When the (110) surface of Hf4CoAg (P4/mmm) (4.5 Å film) is calculated with DFT-PBEsol, the electronic density of states near the Fermi level (within about 0.2 eV) is 1.123 states/eV per atom and the highest spin magnetic moment among all atomic sites is 0.000 μB.
When neutral Si on the B site (Si_{B}) in LaMn2BSi2 (P4/mmm) (periodic cell with 24 atoms) is calculated with r²SCAN+rVV10, the electronic density of states near the Fermi level (within about 0.4 eV) is 0.428 states/eV per atom, the spin polarisation in the vicinity of the Fermi level is -27.70 %, the total spin magnetic moment of the cell is 20.57 μB and the highest spin magnetic moment among all atomic sites is 2.819 μB.
When half-Heusler TiPtGe (F-43m) is calculated with DFT-PBEsol, the polycrystalline longitudinal elastic wave velocity vl is 5.006 km/s, the transverse acoustic velocity vT in polycrystalline form is 2.524 km/s and the ΘD (elastic) is 325.8 K.
We ran r²SCAN+D3(BJ)-ATM+SOC on ScZrRh2 (Fm-3m) and found that its electronic density of states near the Fermi level (within about 0.4 eV) is 0.718 states/eV per atom.
When a (110) slab of MgRh2Si (Fm-3m) (10.5 Å thick film) is calculated with hybrid DFT (HSE06), the calculated VBM–CBM gap is 0.00 eV.
We ran DFT (r2SCAN) on KNaMnH6 (F-43m) and found that its magnetic moment per atom is 0.33 μB/atom.
We ran DFT-PBEsol on a substitutional Ta impurity at the W site (Ta_{W}) (12-fold site) in TiW (R3) (substituted fraction x = 1/16) and found that its substitution energy is 0.14 eV.
When the neutral O vacancy (V_{O}) (site 3 of 4) in SrCaU2O8 (P2/m) (periodic cell with 24 atoms) is calculated with PBEsol+U, the total spin magnetic moment of the cell is 2 μB and the highest spin magnetic moment among all atomic sites is 0.823 μB.